crystal	symmetry	case	theory	remark	formation energy [eV]
orthorhombic ordered Sn0.125Ge0.875	Imm2	neutral germanium monovacancy (V_{Ge}) (site 5 of 7), Ge-rich environment, 32 atoms per supercell	DFT-LDA	doubtful: it includes the strain energy of another functional's geometry	2.22
rhombohedral Hf2InN	R3m	neutral hafnium antisite on the indium site (Hf_{In}), 28-atom supercell, elemental reference states	HSE06 hybrid DFT	doubtful: it includes the strain energy of another functional's geometry	0.82
cubic Ba2CuPoO6	Fm-3m	neutral polonium monovacancy (V_{Po}), 40-atom supercell, elemental reference states	WC	doubtful	6.43
orthorhombic CaF2	-	neutral fluorine monovacancy (V_{F}) (4-fold site), Ca-rich environment, 24 atoms per supercell	DFT (PBEsol)	-	0.78
Hf2Ti3Al2C3	R3m	neutral Ti vacancy (site 1 of 3), 40-atom cell, from the pure elements	PET-MAD-S 1.6 (machine-learned potential)	-	5.39
orthorhombic KGa	Pnma	neutral hydrogen interstitial (H_{i}), Ga-rich environment, 32 atoms per supercell	HSE06 hybrid DFT	doubtful: it includes the strain energy of another functional's geometry	0.01
cubic Cs3CoH6	Fm-3m	neutral cesium monovacancy (V_{Cs}) (6-fold site), 30-atom supercell, elemental reference states	HSE06 hybrid DFT	doubtful: it includes the strain energy of another functional's geometry	1.31
Ca3Au2Zn2Sb4	P-3m1	neutral Ca vacancy (12-fold site), 44-atom cell, from the pure elements	HSE06 hybrid DFT	doubtful: it includes the strain energy of another functional's geometry	2.99
trigonal Cd3Hg3S5Te	P3m1	neutral cadmium monovacancy (V_{Cd}) (site 2 of 3), 36-atom supercell, elemental reference states	r²SCAN+D3(BJ)+SOC	doubtful: it includes the strain energy of another functional's geometry	4.07
tetragonal Ta5AlSi2	I4/mcm	neutral hydrogen interstitial (H_{i}), 32-atom supercell, elemental reference states	HSE06 hybrid DFT	doubtful: it includes the strain energy of another functional's geometry	-0.48
trigonal ordered Ta0.25Nb1.75N	P3m1	neutral niobium antisite on the tantalum site (Nb_{Ta}), 48-atom supercell, elemental reference states	OFR2	doubtful: it includes the strain energy of another functional's geometry	-0.07
hexagonal La3ZrSb5	P63/mcm	neutral antimony monovacancy (V_{Sb}) (7-fold site), 36-atom supercell, elemental reference states	r²SCAN+rVV10	-	2.11
Sc3Cu6Ga5	C2/m	neutral Ga-on-Sc antisite (17-fold site), 28-atom cell, from the pure elements	HSE06 hybrid DFT	doubtful: it includes the strain energy of another functional's geometry	2.41
tetragonal WRuCo2	P4/mmm	neutral tungsten antisite on the ruthenium site (W_{Ru}), 32-atom supercell, elemental reference states	DFT (PBEsol)	-	0.58
monoclinic Pt4SSe6Te	Cm	neutral platinum monovacancy (V_{Pt}) (site 3 of 4), 24-atom supercell, elemental reference states	HSE06 hybrid DFT	doubtful: it includes the strain energy of another functional's geometry	4.25
rhombohedral Ti2NAs	R3m	neutral arsenic monovacancy (V_{As}), 28-atom supercell, elemental reference states	HSE06 hybrid DFT	doubtful: it includes the strain energy of another functional's geometry	2.50